{"compound": "thermal Rh ALD recipe on Rh(111) with Rh(HFAC)(CO)2 dosed first and HCOOH second", "system": "doses: 10 Pa for 2 s then 100 Pa for 10 s, with 5 s purges, hfac: hexafluoroacetylacetonate", "method": "a mean-field microkinetic model on rev-vdW-DF2 (worse than guessing on published processes)", "remark": "this model missed its lab check; the model has no sink for the precursor's carbon, so any that stays limits growth; the precursor may go on decomposing, so the real window may end far lower; the film may be impure", "lower bound of the atomic layer deposition temperature window, scanned over 50–400 °C [°C]": 400}
{"compound": "thermal atomic layer deposition of molybdenum on molybdenum (321) by alternating exposures to first Mo((CH3)3CN)2(N(CH3)2)2 and then H2O", "system": "doses: 10 Pa for 2 s then 100 Pa for 10 s, with 5 s purges", "method": "a mean-field microkinetic model on r²SCAN+rVV10//rev-vdW-DF2 (worse than guessing on published processes)", "remark": "this model missed its lab check; every site acts as a step edge in the model; the model has no sink for the precursor's carbon, so any that stays limits growth; saturation is unsure, as dense layers rebuild the surface", "lower bound of the atomic layer deposition temperature window, scanned over 50–400 °C [°C]": 400}